1. WCl5* on bixbyite Y2O3(111) fluorinated with 3.1 bridging F per nm², adsorbed as the whole molecule, 0.52 per square nanometre: r2SCAN+rVV10 deformation energy of the surface 1.97 eV, deformation energy of the adsorbate 1.73 eV, interaction energy of the deformed adsorbate and surface -7.20 eV, nonlocal dispersion term of the adsorption energy -0.57 eV, zero-point energy change on adsorption 0.03 eV, highest harmonic wavenumber of the adsorbate 378 cm-1
2. Si2H6 adsorbed on CH3-terminated Si(111), with one CH3 on each top Si atom, adsorbed as the whole molecule, 0.87 per square nanometre: r2SCAN+rVV10 deformation energy of the surface 0.00 eV, deformation energy of the adsorbate 0.05 eV, interaction energy of the deformed adsorbate and surface -0.28 eV, nonlocal dispersion term of the adsorption energy -0.18 eV
3. EtOH adsorbed on diamond(111), with one H on each top C atom, adsorbed as the whole molecule, 1.14 per square nanometre: r2SCAN+rVV10 deformation energy of the surface 0.00 eV, deformation energy of the adsorbate 0.00 eV, interaction energy of the deformed adsorbate and surface -0.25 eV, nonlocal dispersion term of the adsorption energy -0.19 eV
4. WF6 adsorbed on Ge(111), with one Cl on each top Ge atom, coverage 0.80 per nm², intact: r2SCAN+rVV10 deformation energy of the surface 0.00 eV, deformation energy of the adsorbate 0.00 eV, interaction energy of the deformed adsorbate and surface -0.21 eV, nonlocal dispersion term of the adsorption energy -0.16 eV
5. SiMe3(NHSiMe3) adsorbed on hydroxylated bixbyite In2O3(111), with 3.4 bridging OH per nm², adsorbed as the whole molecule, 0.56 per square nanometre: r2SCAN+rVV10 deformation energy of the surface 0.02 eV, deformation energy of the adsorbate 0.07 eV, interaction energy of the deformed adsorbate and surface -1.11 eV, nonlocal dispersion term of the adsorption energy -0.53 eV
6. MoCl5 on H-terminated 4H-SiC(0001), all top-layer Si dangling bonds capped by H, adsorbed as the whole molecule, 1.02 per square nanometre: r2SCAN+rVV10 (remark: the gap nearly closes, so it's sensitive to the cell and method) deformation energy of the surface 0.00 eV, deformation energy of the adsorbate 0.00 eV, interaction energy of the deformed adsorbate and surface -0.37 eV, nonlocal dispersion term of the adsorption energy -0.30 eV, zero-point energy change on adsorption 0.01 eV, highest harmonic wavenumber of the adsorbate 443 cm-1
7. adsorption of N2O on fluorinated anatase TiO2(101) bearing 5.2 terminal and 5.2 bridging F per nm², adsorbed as the whole molecule, 0.86 per square nanometre: r2SCAN+rVV10 deformation energy of the surface 0.01 eV, deformation energy of the adsorbate 0.00 eV, interaction energy of the deformed adsorbate and surface -0.25 eV, nonlocal dispersion term of the adsorption energy -0.14 eV, zero-point energy change on adsorption 0.02 eV, highest harmonic wavenumber of the adsorbate 2342 cm-1
8. Si2Cl6 on clean GaAs(110), adsorbed as the whole molecule, 0.74 per square nanometre: r2SCAN+rVV10 (remark: at best metastable, as a reacted form is lower in r2SCAN+rVV10) deformation energy of the surface 0.02 eV, deformation energy of the adsorbate 0.12 eV, interaction energy of the deformed adsorbate and surface -0.75 eV, nonlocal dispersion term of the adsorption energy -0.47 eV
9. EtOH adsorbed on bare amorphous HfO2, adsorbed as the whole molecule, 0.84 per square nanometre: r2SCAN+rVV10 (remark: one small patch, and a learned potential made the glass; at best metastable, as a reacted form is lower in r2SCAN+rVV10) deformation energy of the surface 0.37 eV, deformation energy of the adsorbate 0.35 eV, interaction energy of the deformed adsorbate and surface -2.72 eV, nonlocal dispersion term of the adsorption energy -0.31 eV
10. SiH2Cl2 on chlorinated α-phase Al2O3(0001), terminal Cl density 5.1 nm⁻², bridging OH density 5.1 nm⁻², adsorbed as the whole molecule, 0.73 per square nanometre: r2SCAN+rVV10 deformation energy of the surface 0.00 eV, deformation energy of the adsorbate 0.00 eV, interaction energy of the deformed adsorbate and surface -0.20 eV, nonlocal dispersion term of the adsorption energy -0.15 eV, zero-point energy change on adsorption 0.01 eV, highest harmonic wavenumber of the adsorbate 2278 cm-1
11. ZrCl4 adsorbed on β-Si3N4(0001) with 6.0 Si-H and 6.0 NH per nm², coverage 0.67 per nm², intact: r2SCAN+rVV10 deformation energy of the surface 0.06 eV, deformation energy of the adsorbate 0.16 eV, interaction energy of the deformed adsorbate and surface -0.89 eV, nonlocal dispersion term of the adsorption energy -0.38 eV, zero-point energy change on adsorption 0.02 eV, highest harmonic wavenumber of the adsorbate 415 cm-1
12. InMe3 adsorbed on GaN(0001), with three Cl for every four top Ga atoms, adsorbed as the whole molecule, 0.95 per square nanometre: r2SCAN+rVV10 (remark: partly dissociated, with a bond stretched by over 18%; the slab has an unscreened polarization field; a bond of the surface opens) deformation energy of the surface 1.96 eV, deformation energy of the adsorbate 2.02 eV, interaction energy of the deformed adsorbate and surface -5.19 eV, nonlocal dispersion term of the adsorption energy -0.42 eV
13. EtOH adsorbed on fluorinated rutile GeO2(110), with 5.6 terminal F and 5.6 bridging F per nm², coverage 0.93 per nm², intact: r2SCAN+rVV10 (remark: the gap nearly closes, so it's sensitive to the cell and method) deformation energy of the surface 0.02 eV, deformation energy of the adsorbate 0.00 eV, interaction energy of the deformed adsorbate and surface -0.53 eV, nonlocal dispersion term of the adsorption energy -0.21 eV
14. SiH2(NHtBu)2 adsorbed on bare Cu2O(111), adsorbed as the whole molecule, 0.81 per square nanometre: r2SCAN+rVV10 (remark: at best metastable, as a reacted form is lower in r2SCAN+rVV10) deformation energy of the surface 0.60 eV, deformation energy of the adsorbate 0.36 eV, interaction energy of the deformed adsorbate and surface -3.01 eV, nonlocal dispersion term of the adsorption energy -0.82 eV
15. HBr adsorbed at the bare (001) face of monoclinic WO3, adsorbed as the whole molecule, 0.92 per square nanometre: r2SCAN+rVV10 (remark: at best metastable, as a reacted form is lower in r2SCAN+rVV10) deformation energy of the surface 0.17 eV, deformation energy of the adsorbate 0.05 eV, interaction energy of the deformed adsorbate and surface -0.85 eV, nonlocal dispersion term of the adsorption energy -0.22 eV, zero-point energy change on adsorption 0.04 eV, highest harmonic wavenumber of the adsorbate 1837 cm-1
16. Hf(NMe2)4 adsorbed on AlN(10-10), with one NH2 on each top Al and one H on each top N, adsorbed as the whole molecule, 1.08 per square nanometre: r2SCAN+rVV10 deformation energy of the surface 0.40 eV, deformation energy of the adsorbate 0.46 eV, interaction energy of the deformed adsorbate and surface -1.86 eV, nonlocal dispersion term of the adsorption energy -0.84 eV